First-principles data

Task: estimate the r2SCAN+SOC + Boltzmann transport result for hexagonal Ag5Ba in No. 191 (remark: the same calculation in r2SCAN missed its lab check).
Answer: phonon-limited electrical resistivity along a at 373 K 47.9 micro-ohm cm, c-axis phonon-limited resistivity at 373 K 15.6 micro-ohm cm and average electrical resistivity over crystal directions at 373 K, phonon scattering only 28.3 micro-ohm cm

Q: What does r2SCAN+SOC + Boltzmann transport give for hexagonal Rh3Nb in No. 194 (remark: the same calculation in r2SCAN missed its lab check)?
A: The phonon-limited electrical resistivity along a at 373 K is 15.0 micro-ohm cm, the c-axis phonon-limited resistivity at 373 K is 14.0 micro-ohm cm and the average electrical resistivity over crystal directions at 373 K, phonon scattering only is 14.6 micro-ohm cm.

Task: estimate the PBEsol + Boltzmann transport result for AlTi2N MAX phase (remark: the same calculation in r2SCAN missed its lab check).
Answer: phonon-limited electrical resistivity along a at 373 K 22.0 micro-ohm cm, c-axis phonon-limited resistivity at 373 K 29.7 micro-ohm cm and average electrical resistivity over crystal directions at 373 K, phonon scattering only 24.1 micro-ohm cm

Q: What does PBEsol + Boltzmann transport give for ZrIr in Cmcm (remark: the same calculation in r2SCAN missed its lab check)?
A: The phonon-limited electrical resistivity along a at 373 K is 10.2 micro-ohm cm, the electron-phonon resistivity at 373 K along [010] is 51.3 micro-ohm cm, the c-axis phonon-limited resistivity at 373 K is 19.1 micro-ohm cm and the average electrical resistivity over crystal directions at 373 K, phonon scattering only is 17.7 micro-ohm cm.

Task: estimate the r2SCAN+SOC + Boltzmann transport result for NiAs-type SnCu (remark: the same calculation in r2SCAN missed its lab check).
Answer: phonon-limited electrical resistivity along a at 373 K 7.06 micro-ohm cm, c-axis phonon-limited resistivity at 373 K 9.37 micro-ohm cm and average electrical resistivity over crystal directions at 373 K, phonon scattering only 7.69 micro-ohm cm

Task: estimate the r2SCAN + Boltzmann transport result for Ti2PbC in P63/mmc (remark: this method missed its lab check).
Answer: phonon-limited electrical resistivity along a at 373 K 19.5 micro-ohm cm, c-axis phonon-limited resistivity at 373 K 75.2 micro-ohm cm and average electrical resistivity over crystal directions at 373 K, phonon scattering only 25.9 micro-ohm cm

Q: What does r2SCAN + Boltzmann transport give for hexagonal Pt5Ca in No. 191 (remark: this method missed its lab check)?
A: The phonon-limited electrical resistivity along a at 373 K is 26.4 micro-ohm cm, the c-axis phonon-limited resistivity at 373 K is 17.4 micro-ohm cm and the average electrical resistivity over crystal directions at 373 K, phonon scattering only is 22.5 micro-ohm cm.

Q: What does r2SCAN + Boltzmann transport give for tetragonal Au2YSi2 in No. 139 (remark: this method missed its lab check)?
A: The phonon-limited electrical resistivity along a at 373 K is 23.9 micro-ohm cm, the c-axis phonon-limited resistivity at 373 K is 22.4 micro-ohm cm and the average electrical resistivity over crystal directions at 373 K, phonon scattering only is 23.4 micro-ohm cm.

Q: What does RPBE + Boltzmann transport give for hexagonal Re3N in No. 187 (remark: the same calculation in r2SCAN missed its lab check)?
A: The phonon-limited electrical resistivity along a at 373 K is 24.0 micro-ohm cm, the c-axis phonon-limited resistivity at 373 K is 15.1 micro-ohm cm and the average electrical resistivity over crystal directions at 373 K, phonon scattering only is 20.1 micro-ohm cm.

Q: What does PBEsol + Boltzmann transport give for NiAs-type platinum monobismuthide in No. 194 (remark: the same calculation in r2SCAN missed its lab check)?
A: The phonon-limited electrical resistivity along a at 373 K is 12.2 micro-ohm cm, the c-axis phonon-limited resistivity at 373 K is 18.2 micro-ohm cm and the average electrical resistivity over crystal directions at 373 K, phonon scattering only is 13.7 micro-ohm cm.

Task: estimate the r2SCAN+SOC + Boltzmann transport result for WC-type molybdenum phosphide (remark: the same calculation in r2SCAN missed its lab check).
Answer: phonon-limited electrical resistivity along a at 373 K 16.4 micro-ohm cm, c-axis phonon-limited resistivity at 373 K 12.2 micro-ohm cm and average electrical resistivity over crystal directions at 373 K, phonon scattering only 14.7 micro-ohm cm

Q: What does r2SCAN + Boltzmann transport give for CrB-type calcium monosilicide in No. 63 (remark: this method missed its lab check)?
A: The phonon-limited electrical resistivity along a at 373 K is 52.4 micro-ohm cm, the electron-phonon resistivity at 373 K along [010] is 87.5 micro-ohm cm, the c-axis phonon-limited resistivity at 373 K is 30.8 micro-ohm cm and the average electrical resistivity over crystal directions at 373 K, phonon scattering only is 47.6 micro-ohm cm.

Q: What does r2SCAN + Boltzmann transport give for orthorhombic MgCuAl2 in No. 63 (remark: this method missed its lab check)?
A: The phonon-limited electrical resistivity along a at 373 K is 7.37 micro-ohm cm, the electron-phonon resistivity at 373 K along [010] is 11.7 micro-ohm cm, the c-axis phonon-limited resistivity at 373 K is 6.75 micro-ohm cm and the average electrical resistivity over crystal directions at 373 K, phonon scattering only is 8.12 micro-ohm cm.

Q: What does r2SCAN + Boltzmann transport give for delta-Ni2Al3 in P-3m1 (remark: this method missed its lab check)?
A: The phonon-limited electrical resistivity along a at 373 K is 5.83 micro-ohm cm, the c-axis phonon-limited resistivity at 373 K is 8.50 micro-ohm cm and the average electrical resistivity over crystal directions at 373 K, phonon scattering only is 6.51 micro-ohm cm.

Q: What does r2SCAN+SOC + Boltzmann transport give for D022 Pd3Ta in No. 139 (remark: the same calculation in r2SCAN missed its lab check)?
A: The phonon-limited electrical resistivity along a at 373 K is 11.9 micro-ohm cm, the c-axis phonon-limited resistivity at 373 K is 17.2 micro-ohm cm and the average electrical resistivity over crystal directions at 373 K, phonon scattering only is 13.2 micro-ohm cm.

Q: What does r2SCAN + Boltzmann transport give for B19 IrW (remark: this method missed its lab check)?
A: The phonon-limited electrical resistivity along a at 373 K is 15.0 micro-ohm cm, the electron-phonon resistivity at 373 K along [010] is 14.9 micro-ohm cm, the c-axis phonon-limited resistivity at 373 K is 14.9 micro-ohm cm and the average electrical resistivity over crystal directions at 373 K, phonon scattering only is 14.9 micro-ohm cm.

Q: What does PBEsol + Boltzmann transport give for rhombohedral Pd3Ca2Ge in No. 166 (remark: the same calculation in r2SCAN missed its lab check)?
A: The phonon-limited electrical resistivity along a at 373 K is 22.7 micro-ohm cm, the c-axis phonon-limited resistivity at 373 K is 10.1 micro-ohm cm and the average electrical resistivity over crystal directions at 373 K, phonon scattering only is 16.0 micro-ohm cm.

Task: estimate the RPBE + Boltzmann transport result for MoNi3 in Pmmn (with the a axis shorter than b) (remark: the same calculation in r2SCAN missed its lab check).
Answer: phonon-limited electrical resistivity along a at 373 K 67.1 micro-ohm cm, electron-phonon resistivity at 373 K along [010] 14.0 micro-ohm cm, c-axis phonon-limited resistivity at 373 K 86.3 micro-ohm cm and average electrical resistivity over crystal directions at 373 K, phonon scattering only 30.6 micro-ohm cm

Q: What does r2SCAN+SOC + Boltzmann transport give for tetragonal AgPd5P in No. 123 (remark: the same calculation in r2SCAN missed its lab check)?
A: The phonon-limited electrical resistivity along a at 373 K is 12.1 micro-ohm cm, the c-axis phonon-limited resistivity at 373 K is 14.3 micro-ohm cm and the average electrical resistivity over crystal directions at 373 K, phonon scattering only is 12.8 micro-ohm cm.